Calculated properties

tetragonal TiSiC2 in P-4m2 was studied in r²SCAN (remark: doubtful: it includes the strain energy of another functional's geometry), where its ΔH_mix relative to SiC (F-43m) and TiC (F-43m) equals 175.7 meV atom⁻¹.
cubic Ti3SiC4 in P-43m was studied in LDA (remark: doubtful: it includes the strain energy of another functional's geometry), where its ΔH_mix relative to SiC (F-43m) and TiC (F-43m) equals 135.7 meV atom⁻¹.